Simulation summary

Formula	Case	Theory	Atomic-sphere-projected spin magnetic moment of the fluorine at 4.18 fs into the trajectory [μ_B]	Atomic-sphere-projected spin magnetic moment of the fluorine at 8.55 fs into the trajectory [μ_B]	Atomic-sphere-projected spin magnetic moment of the fluorine at 12.65 fs into the trajectory [μ_B]	Atomic-sphere-projected spin magnetic moment of the fluorine at 18.45 fs into the trajectory [μ_B]	Atomic-sphere-projected spin magnetic moment of the fluorine at 25.92 fs into the trajectory [μ_B]	Atomic-sphere-projected spin magnetic moment of the fluorine at 34.25 fs into the trajectory [μ_B]
fluorinated m-HfO₂(001) (7.6 bridging F nm⁻²), further modified with 5.7 nm⁻² of O each replaced by 2 F	recoil ejection of F from the surface, single recoil event of 16.62 eV, F knocked outward at 0° to the surface normal, starting 2.37 Å below the highest atom, 3 F-Hf bonds to the substrate, 1.06 nm² supercell at 0 K	r2SCAN molecular dynamics	0.00	0.00	0.00	0.00	0.00	0.00